triclinic BaO$_4$Pt$_2$ (#2) was studied in r2SCAN, where its volume per atom equals 14.4 Å3/atom.